We ran r2SCAN+rVV10 on the band of the symmetric C-H stretch of CH3 bonded to Si (3 modes per cell) at the reacting site after the step Hf-O-H* + SiMe3(NMe2) → Hf-O-SiMe3* + HNMe2 (earlier: HfCl4 binds at O-H and loses Cl as HCl, then H2O replaces the grafted group's Cl with OH, releasing HCl (three times)) on hydroxylated α-cristobalite SiO2(101) (single silanols, 4.9 OH/nm²) (1.6 nm² cell) (remark: not checked against measurements; the product may have lower forms) and found that its infrared intensity (per cell, field normal to the surface) is 4.5 km/mol.